Calculated properties

We ran r²SCAN+U on monoclinic TlSr3NiO6 (C2/c) and found that its electron DOS effective mass is 3.6 m₀, its effective density of states for electrons at room temperature is 1.7e+20 per cm³, its energy difference from the first conduction band to the next with the same spin is 0.00 eV, its energy separation to the opposite-spin conduction band minimum is 0.86 eV, its mh is 4.0 m₀ and its DOS effective mass m*_DOS (holes) is 4.3 m₀.
When monoclinic Th2(BO4)(PO4) (P2_1/c) is calculated with r2SCAN meta-GGA, the electron DOS effective mass is 33 m₀, the effective density of states for electrons at room temperature is 4.7e+21 per cm³, the gap to the next-higher conduction band is 0.00 eV, the mh is 7.4 m₀, the DOS effective mass m*_DOS (holes) is 7.7 m₀ and the effective density of states in the valence band at room temperature is 5.4e+20 per cm³.
We ran r²SCAN+rVV10 on orthorhombic KCu2Br2Cl (Cmcm) and found that its electron DOS effective mass is 0.37 m₀, its effective density of states for electrons at room temperature is 5.6e+18 per cm³, its gap to the next-higher conduction band is 1.35 eV, its mh is 10 m₀, its DOS effective mass m*_DOS (holes) is 12 m₀ and its effective density of states in the valence band at room temperature is 1e+21 per cm³.
When monoclinic Cs3TlFe2Cl8 (C2) is calculated with r²SCAN+U+rVV10, the electron DOS effective mass is 5.7 m₀, the effective density of states for electrons at room temperature is 3.4e+20 per cm³, the energy difference from the first conduction band to the next with the same spin is 0.08 eV, the mh is 40 m₀, the DOS effective mass m*_DOS (holes) is 16 m₀ and the effective density of states in the valence band at room temperature is 1.6e+21 per cm³.
When orthorhombic Mg14CdZnO16 (Pmmm) is calculated with r2SCAN meta-GGA, the electron DOS effective mass is 0.36 m₀, the effective density of states for electrons at room temperature is 5.5e+18 per cm³, the gap to the next-higher conduction band is 2.67 eV, the mh is 0.76 m₀, the DOS effective mass m*_DOS (holes) is 1.8 m₀ and the effective density of states in the valence band at room temperature is 6.3e+19 per cm³.
We ran r²SCAN+rVV10 on orthorhombic FrAgPuSe3 (Cmcm) and found that its electron DOS effective mass is 7.2 m₀, its effective density of states for electrons at room temperature is 4.9e+20 per cm³, its energy difference from the first conduction band to the next with the same spin is 0.00 eV, its mh is 1.9 m₀, its DOS effective mass m*_DOS (holes) is 2.9 m₀ and its effective density of states in the valence band at room temperature is 1.3e+20 per cm³.
We ran r2SCAN meta-GGA on rhombohedral Na8Si7O18 (R-3m) and found that its electron DOS effective mass is 0.47 m₀, its effective density of states for electrons at room temperature is 8e+18 per cm³, its gap to the next-higher conduction band is 2.19 eV, its mh is 7.6 m₀, its DOS effective mass m*_DOS (holes) is 14 m₀ and its effective density of states in the valence band at room temperature is 1.4e+21 per cm³.
We ran r2SCAN meta-GGA on tetragonal Rb3MgH5 (I4/mcm) and found that its electron DOS effective mass is 1.9 m₀, its effective density of states for electrons at room temperature is 6.8e+19 per cm³, its gap to the next-higher conduction band is 0.02 eV, its mh is 1.4 m₀, its DOS effective mass m*_DOS (holes) is 1.3 m₀ and its effective density of states in the valence band at room temperature is 3.9e+19 per cm³.
We ran r²SCAN+U on monoclinic Li3In3CrCl8 (C2/m) and found that its electron DOS effective mass is 0.38 m₀, its effective density of states for electrons at room temperature is 5.9e+18 per cm³, its energy difference from the first conduction band to the next with the same spin is 0.84 eV, its energy separation to the opposite-spin conduction band minimum is 0.01 eV, its mh is 6.5 m₀ and its DOS effective mass m*_DOS (holes) is 3.9 m₀.
When Li2V2O3(PO4)2 (P21212) is calculated with r2SCAN meta-GGA, the electron DOS effective mass is 6.6 m₀, the effective density of states for electrons at room temperature is 4.2e+20 per cm³, the gap to the next-higher conduction band is 0.00 eV, the mh is 14 m₀, the DOS effective mass m*_DOS (holes) is 16 m₀ and the effective density of states in the valence band at room temperature is 1.5e+21 per cm³.
When orthorhombic Sr2AlSbS5 (Cmc2_1) is calculated with r2SCAN meta-GGA, the electron DOS effective mass is 2.1 m₀, the effective density of states for electrons at room temperature is 7.6e+19 per cm³, the gap to the next-higher conduction band is 0.00 eV, the mh is 0.94 m₀, the DOS effective mass m*_DOS (holes) is 2.4 m₀ and the effective density of states in the valence band at room temperature is 9.3e+19 per cm³.
We ran r2SCAN meta-GGA on rhombohedral RaAl2Sb2O7 (R32) and found that its electron DOS effective mass is 3.5 m₀, its effective density of states for electrons at room temperature is 1.6e+20 per cm³, its gap to the next-higher conduction band is 1.11 eV, its mh is 2.4 m₀, its DOS effective mass m*_DOS (holes) is 2.6 m₀ and its effective density of states in the valence band at room temperature is 1e+20 per cm³.
When rhombohedral K4HoAc3S8 (R-3m) is calculated with r²SCAN+rVV10, the electron DOS effective mass is 0.60 m₀, the effective density of states for electrons at room temperature is 1.2e+19 per cm³, the gap to the next-higher conduction band is 0.15 eV, the mh is 1.8 m₀, the DOS effective mass m*_DOS (holes) is 2.9 m₀ and the effective density of states in the valence band at room temperature is 1.3e+20 per cm³.
When monoclinic Rb3ScSb2Te6 (C2/m) is calculated with r²SCAN+rVV10, the electron DOS effective mass is 1.5 m₀, the effective density of states for electrons at room temperature is 4.8e+19 per cm³, the gap to the next-higher conduction band is 0.23 eV, the mh is 0.51 m₀, the DOS effective mass m*_DOS (holes) is 3.8 m₀ and the effective density of states in the valence band at room temperature is 1.8e+20 per cm³.
When C20H16N2 (P21) is calculated with r²SCAN+rVV10, the electron DOS effective mass is 3.3 m₀, the effective density of states for electrons at room temperature is 1.5e+20 per cm³, the gap to the next-higher conduction band is 0.05 eV, the mh is 6.4 m₀, the DOS effective mass m*_DOS (holes) is 5.4 m₀ and the effective density of states in the valence band at room temperature is 3.2e+20 per cm³.
When C18H26N4O12Zn (P-1) is calculated with r²SCAN+rVV10, the electron DOS effective mass is 11 m₀, the effective density of states for electrons at room temperature is 8.7e+20 per cm³, the gap to the next-higher conduction band is 0.21 eV, the mh is 27 m₀, the DOS effective mass m*_DOS (holes) is 13 m₀ and the effective density of states in the valence band at room temperature is 1.1e+21 per cm³.
When tetragonal Cs4Ca3H10 (I4/mmm) is calculated with r2SCAN meta-GGA, the electron DOS effective mass is 1.8 m₀, the effective density of states for electrons at room temperature is 6.1e+19 per cm³, the gap to the next-higher conduction band is 0.31 eV, the mh is 1.8 m₀, the DOS effective mass m*_DOS (holes) is 3.7 m₀ and the effective density of states in the valence band at room temperature is 1.8e+20 per cm³.
When tetragonal Rb2MgH2F2 (I4/mmm) is calculated with r2SCAN meta-GGA, the electron DOS effective mass is 0.50 m₀, the effective density of states for electrons at room temperature is 8.8e+18 per cm³, the gap to the next-higher conduction band is 1.90 eV, the mh is 1.6 m₀, the DOS effective mass m*_DOS (holes) is 2.9 m₀ and the effective density of states in the valence band at room temperature is 1.2e+20 per cm³.
When C4H7I2NS2 (Cc) is calculated with r²SCAN+rVV10, the electron DOS effective mass is 13 m₀, the effective density of states for electrons at room temperature is 1.1e+21 per cm³, the gap to the next-higher conduction band is 0.00 eV, the mh is 7.7 m₀, the DOS effective mass m*_DOS (holes) is 14 m₀ and the effective density of states in the valence band at room temperature is 1.3e+21 per cm³.
We ran r²SCAN+rVV10 on RbAuCl2 (R-3m) and found that its electron DOS effective mass is 0.78 m₀, its effective density of states for electrons at room temperature is 1.7e+19 per cm³, its gap to the next-higher conduction band is 2.91 eV, its mh is 4.0 m₀, its DOS effective mass m*_DOS (holes) is 8.0 m₀ and its effective density of states in the valence band at room temperature is 5.7e+20 per cm³.
When triclinic C11H10CuN4O5 (P-1) is calculated with r²SCAN+rVV10, the electron DOS effective mass is 19 m₀, the effective density of states for electrons at room temperature is 2.1e+21 per cm³, the energy difference from the first conduction band to the next with the same spin is 0.80 eV, the DOS effective mass m*_DOS (holes) is 20 m₀, the effective density of states in the valence band at room temperature is 2.2e+21 per cm³ and the separation of the two highest valence bands in the VBM spin channel is 0.08 eV.
When KCuPaTe3 (Cmcm) is calculated with r²SCAN+rVV10, the electron DOS effective mass is 7.9 m₀, the effective density of states for electrons at room temperature is 5.6e+20 per cm³, the energy difference from the first conduction band to the next with the same spin is 0.00 eV, the DOS effective mass m*_DOS (holes) is 23 m₀, the effective density of states in the valence band at room temperature is 2.8e+21 per cm³ and the separation of the two highest valence bands in the VBM spin channel is 0.00 eV.
When CsK(H6TeO6)(SO4) (P21/c) is calculated with r2SCAN meta-GGA, the electron DOS effective mass is 0.98 m₀, the effective density of states for electrons at room temperature is 2.4e+19 per cm³, the gap to the next-higher conduction band is 0.24 eV, the DOS effective mass m*_DOS (holes) is 34 m₀, the effective density of states in the valence band at room temperature is 4.9e+21 per cm³ and the energy separation between the two highest valence bands is 0.00 eV.
We ran r²SCAN+rVV10 on orthorhombic K3LuP2 (Ibam) and found that its electron DOS effective mass is 0.41 m₀, its effective density of states for electrons at room temperature is 6.7e+18 per cm³, its gap to the next-higher conduction band is 0.71 eV, its mh is 1.2 m₀, its DOS effective mass m*_DOS (holes) is 2.0 m₀ and its effective density of states in the valence band at room temperature is 6.8e+19 per cm³.
When monoclinic Li4Ba3Si2N6 (C2/m) is calculated with r2SCAN meta-GGA, the electron DOS effective mass is 2.1 m₀, the effective density of states for electrons at room temperature is 7.7e+19 per cm³, the gap to the next-higher conduction band is 0.71 eV, the mh is 1.4 m₀, the DOS effective mass m*_DOS (holes) is 2.7 m₀ and the effective density of states in the valence band at room temperature is 1.1e+20 per cm³.
When monoclinic Pb6(Te2O6)(TeO3)2Br4 (C2/m) is calculated with r2SCAN meta-GGA, the electron DOS effective mass is 0.75 m₀, the effective density of states for electrons at room temperature is 1.6e+19 per cm³, the gap to the next-higher conduction band is 0.30 eV, the mh is 3.2 m₀, the DOS effective mass m*_DOS (holes) is 5.7 m₀ and the effective density of states in the valence band at room temperature is 3.4e+20 per cm³.
When monoclinic KTl3Br6 (P2_1/c) is calculated with r²SCAN+rVV10, the electron DOS effective mass is 8.9 m₀, the effective density of states for electrons at room temperature is 6.7e+20 per cm³, the gap to the next-higher conduction band is 0.00 eV, the mh is 2.7 m₀, the DOS effective mass m*_DOS (holes) is 4.0 m₀ and the effective density of states in the valence band at room temperature is 2e+20 per cm³.
We ran r2SCAN meta-GGA on triclinic Na2LiP3O9·4H2O (P-1) and found that its electron DOS effective mass is 0.56 m₀, its effective density of states for electrons at room temperature is 1e+19 per cm³, its gap to the next-higher conduction band is 1.59 eV, its mh is 37 m₀, its DOS effective mass m*_DOS (holes) is 15 m₀ and its effective density of states in the valence band at room temperature is 1.4e+21 per cm³.
When CH4FMgNa3O7P2 (P21/m) is calculated with r²SCAN+rVV10, the electron DOS effective mass is 0.53 m₀, the effective density of states for electrons at room temperature is 9.7e+18 per cm³, the gap to the next-higher conduction band is 1.94 eV, the mh is 11 m₀, the DOS effective mass m*_DOS (holes) is 11 m₀ and the effective density of states in the valence band at room temperature is 9.5e+20 per cm³.
When orthorhombic KCaAsO4 (Cmcm) is calculated with r2SCAN meta-GGA, the electron DOS effective mass is 0.48 m₀, the effective density of states for electrons at room temperature is 8.4e+18 per cm³, the gap to the next-higher conduction band is 1.74 eV, the mh is 5.6 m₀, the DOS effective mass m*_DOS (holes) is 12 m₀ and the effective density of states in the valence band at room temperature is 1e+21 per cm³.
We ran r2SCAN meta-GGA on orthorhombic TlSrRhF6 (Imma) and found that its electron DOS effective mass is 3.8 m₀, its effective density of states for electrons at room temperature is 1.8e+20 per cm³, its gap to the next-higher conduction band is 0.98 eV, its mh is 5.9 m₀, its DOS effective mass m*_DOS (holes) is 4.9 m₀ and its effective density of states in the valence band at room temperature is 2.7e+20 per cm³.
When triclinic C8H21O4PS (P-1) is calculated with r²SCAN+rVV10, the electron DOS effective mass is 2.7 m₀, the effective density of states for electrons at room temperature is 1.1e+20 per cm³, the gap to the next-higher conduction band is 0.41 eV, the DOS effective mass m*_DOS (holes) is 19 m₀, the effective density of states in the valence band at room temperature is 2.1e+21 per cm³ and the energy separation between the two highest valence bands is 0.01 eV.